DFT results

crystal  space group  system  method  result  experimental value
NaNO2  Imm2  external pressure of 5 GPa  HSE06@PBE  theoretical direct gap Eg,dir 4.408 eV  NaNO2 (Imm2) at ambient pressure: optical gap 3.14 eV (293 K)
BiNO2F6  Cmmm  external pressure of 6 GPa  HSE06+D3  theoretical direct gap Eg,dir 5.272 eV  -
In3Ga2P4Sb  Cm  +1.5% shear strain between [100] and [010]  HSE06  theoretical direct gap Eg,dir 1.173 eV; total energy per atom referenced to zero strain 0.535 meV atom⁻¹; shearing stress (τ) 0.455 GPa  -
wurtzite CdSe  P6_3mc  +1% isotropic strain within the (10-10) plane  GGA-PBEsol  theoretical direct gap Eg,dir 0.463 eV  unstrained CdSe (hexagonal, P63mc): band gap 1.7 eV